{"compound": "Cu₂ZrP₂", "space_group": "No. 164", "system": "+3% uniaxial strain along [0001]", "method": "r2SCAN+SOC", "density of states within about 0.2 eV of the Fermi level [states/eV per atom]": 0.143, "energy relative to the unstrained cell [meV/atom]": 8.326, "uniaxial stress, positive in tension [GPa]": 5.667}
{"compound": "Mn (manganese)", "space_group": "No. 166", "system": "at 15 GPa", "method": "PBEsol", "density of states within about 0.2 eV of the Fermi level [states/eV per atom]": 1.311, "mean Fermi velocity [10⁵ m/s]": 3.114}
{"compound": "TiPtS₃Te", "space_group": "No. 156", "method": "PBEsol+SOC", "density of states within about 0.2 eV of the Fermi level [states/eV per atom]": 0.263}
{"compound": "TaSi₄C₅", "space_group": "No. 156", "method": "r2SCAN", "density of states within about 0.2 eV of the Fermi level [states/eV per atom]": 0.254}
{"compound": "HfZrMoGa", "space_group": "P4mm", "method": "LDA", "density of states within about 0.2 eV of the Fermi level [states/eV per atom]": 0.603, "mean Fermi velocity [10⁵ m/s]": 4.047}
{"compound": "Fe9Ge", "space_group": "C2/m", "method": "LDA", "density of states within about 0.2 eV of the Fermi level [states/eV per atom]": 0.846, "spin polarisation near the Fermi level [%]": -5.84, "largest spin moment on one atom [μB]": 2.390}
{"compound": "TaNb3Sn2", "space_group": "Amm2", "method": "SCAN+rVV10", "density of states within about 0.2 eV of the Fermi level [states/eV per atom]": 0.409}
{"compound": "Sn₂SeTe", "space_group": "No. 59", "system": "on the lattice of Pb2SeTe", "method": "PBEsol", "density of states within about 0.2 eV of the Fermi level [states/eV per atom]": 0.142}